Calculations on 119Sn Mössbauer spectroscopy of Au4Ga3Sn [Pmm2] with r²SCAN yield a Sn isomer shift relative to CaSnO3 or SnO2 of 2.31 mm/s, a quadrupolar splitting for Sn of 0.51 mm/s, an EFG Vzz (Sn) of -6.07 ×10²¹ V/m² and a Sn quadrupolar asymmetry parameter ηQ of 0.33.